1. rhombohedral BaCaZn17 in R3m: r²SCAN interband ε2 (0.5 eV) 141, interband ε2 (0.75 eV) 77, interband ε2 (1 eV) 46, interband ε2 (1.25 eV) 36, interband ε2 (1.5 eV) 37, interband ε2 (2 eV) 34
2. orthorhombic Ga2Rh3Sc in Cmmm: r²SCAN interband ε2 (0.5 eV) 24, interband ε2 (0.75 eV) 33, interband ε2 (1 eV) 28, interband ε2 (1.25 eV) 22, interband ε2 (1.5 eV) 22, interband ε2 (2 eV) 17
3. triclinic C31H41ClCuN5O in P1: r²SCAN+rVV10 electrons per atom (filled shells, N 2p) 3.4, band centre from the valence band top (filled shells, N 2p) -5.72 eV, electrons per atom (filled shells, H 1s) 0.6, band centre from the valence band top (filled shells, H 1s) -6.44 eV, electrons per atom (filled shells, Cu 3d) 9.7, band centre from the valence band top (filled shells, Cu 3d) -0.86 eV
4. monoclinic CrPtSe4 in C2/m: r²SCAN+rVV10 states at Fermi level with spin-orbit coupling 0.35 per eV per atom
5. orthorhombic La3Ni4P4 in Immm: r²SCAN nearest neighbours (Ni–P) 2.24 Å, nearest neighbours (La–Ni) 3.02 Å
6. triclinic C8H16Cl5NbO2 in P-1: r²SCAN+rVV10 mean Bader basin volume (Nb) 10.5 Å³, mean Bader basin volume (H) 6.3 Å³, mean Bader basin volume (C) 9.7 Å³, mean Bader basin volume (O) 12.9 Å³, mean Bader basin volume (Cl) 31.5 Å³
7. orthorhombic Co10HfLa in Pmmm: r²SCAN magnetisation 1.06 T, spin polarisation at Fermi level -57 %
8. tetragonal InPt2Sr5 in I4/mcm: r²SCAN electrons per atom (filled shells, Pt 5d) 9.5, band centre from the Fermi level (filled shells, Pt 5d) -2.83 eV, electrons per atom (filled shells, In 5s) 1.7, band centre from the Fermi level (filled shells, In 5s) -5.08 eV, electrons per atom (filled shells, In 5p) 3.5, band centre from the Fermi level (filled shells, In 5p) -0.85 eV
9. orthorhombic CoIrRuTa in Pmmm: r²SCAN electrons per atom (filled shells, Ir 5d) 7.9, band centre from the Fermi level (filled shells, Ir 5d) -3.47 eV
10. orthorhombic Ga14InMg in Amm2: r²SCAN colour CIELAB (L*) 95, colour CIELAB (a*) 0.00, colour CIELAB (b*) 0.00, colour CIELAB (C*) 0.00
11. monoclinic Cl5FNa6 in C2/m: r²SCAN hole mass (at 2° from a) 2.2 m_e, hole mass (along b) 2.8 m_e, hole mass (at 2° from the normal to the ab plane) 20 m_e
12. orthorhombic HgC4N2H4Cl2 in Imma: r²SCAN+rVV10 distance to the next valence band 0.00 eV
13. orthorhombic Au2CuMn in Pmmn: r²SCAN resistivity times mean free path along worst axis 10.7 ×10⁻¹⁶ Ω m², spin polarisation of current 35 %
14. LiAlF4 in C2/c: HSE theoretical band gap 9.95 eV
15. tetragonal Al4InRh5 in P4/mmm: r²SCAN energy of formation -1.03 eV per atom
16. monoclinic Co3Fe5 in C2: r²SCAN mean Bader basin volume (Fe) 11.2 Å³, mean Bader basin volume (Co) 11.8 Å³
17. tetragonal AuNbRh in I4mm: r²SCAN nearest neighbours (Nb–Rh) 2.68 Å, nearest neighbours (Rh–Au) 2.77 Å
18. rhombohedral Ag2Al7Ca2Y in R-3m: r²SCAN interband ε2 (3 eV) 16, interband ε2 (5 eV) 5.1
19. Mg2Pd3Al in P-3m1: r²SCAN states at the Fermi level per eV per atom of its element (Pd 4d) 0.23, states at the Fermi level per eV per atom of its element (Al 3p) 0.60
20. CoPtAsO6 in P-31c: r²SCAN+U states at Fermi level with spin-orbit coupling 0.42 per eV per atom
21. hexagonal Al4O3Zr9 in P63/mmc: r²SCAN electrons per atom (filled shells, Zr 4d) 3.0, band centre from the Fermi level (filled shells, Zr 4d) -1.95 eV, electrons per atom (filled shells, Al 3p) 2.3, band centre from the Fermi level (filled shells, Al 3p) -3.09 eV, electrons per atom (filled shells, O 2p) 4.8, band centre from the Fermi level (filled shells, O 2p) -7.10 eV
22. trigonal Al2La3MgO9 in P-3m1: r²SCAN electrons per atom (filled shells, O 2p) 5.0, band centre from the Fermi level (filled shells, O 2p) -2.03 eV
23. rhombohedral Al8MgSr3 in R3m: r²SCAN wavelength (dip in reflectance) 420 nm, reflectance (dip in reflectance) 61 %
24. La3Cu8Ga3 in C2/m: r²SCAN mean Bader charge (La) 1.46 e, mean Bader charge (Cu) -0.45 e, mean Bader charge (Ga) -0.25 e
25. tetragonal AlNb3Ti4 in P4/mmm: r²SCAN shear modulus 38.3 GPa, Young's modulus 104 GPa, Poisson ratio 0.36, density 5.99 g/cm³, hydrostatic bulk modulus 120 GPa, universal anisotropy index 0.92
26. monoclinic FLa3O8Si2 in C2/c: r²SCAN energy above hull 0.0 meV/atom, cohesive energy 6.83 eV/atom, density 5.19 g/cm³
27. tetragonal Ga3Ge4Sr2Zn in P-4m2: r²SCAN plasma frequency 5.55 eV, rms Fermi velocity 11.4 ×10⁵ m/s, resistivity times mean free path 19.7 ×10⁻¹⁶ Ω m², lowest plasma frequency 1.18 eV, highest plasma frequency 6.75 eV, resistivity times mean free path along best axis 13.6 ×10⁻¹⁶ Ω m²
28. CoNiZnAl in P4mm: r²SCAN absorption of a small sphere in water (400 to 700 nm) 22 μm²/μm³, absorption of a small sphere in water (700 to 1350 nm) 5.2 μm²/μm³
29. SrIn2Sn2 in P-3m1: r²SCAN mean Bader charge (Sr) 1.39 e, mean Bader charge (In) 0.17 e, mean Bader charge (Sn) -0.87 e
30. orthorhombic Al5RhSc6 in Cmmm: r²SCAN (remark: metallic, and in good metals electrons carry most of the heat) bulk over shear modulus 2.08, longitudinal sound speed 6.28 km/s, transverse sound speed 3.40 km/s, mean sound speed 3.80 km/s, Debye temperature 425 K, minimum lattice thermal conductivity 1.0 W/(m K)
31. hexagonal Al12Ba2Pd7 in P-6: r²SCAN wavelength (dip in reflectance) 450 nm, reflectance (dip in reflectance) 47 %
32. Mg2NiP in Amm2: r²SCAN colour CIELAB (L*) 74, colour CIELAB (a*) 2, colour CIELAB (b*) 6, colour CIELAB (C*) 7